Task: estimate the DFT-PBEsol result for Co-site Pd in dicobalt boride (Co2B) in I4/mcm (1 in every 16 substituted).
Answer: density of states within about 0.4 eV of the Fermi level 1.024 states/eV per atom, spin polarisation near the Fermi level -46.01 %, net spin moment of the cell 13.54 μB and largest spin moment on one atom 1.209 μB

Q: What does hybrid DFT (HSE06) give for the neutral Rh vacancy in Ni3RhGe4 in Pm (32-atom supercell)?
A: The density of states within about 0.4 eV of the Fermi level is 0.222 states/eV per atom.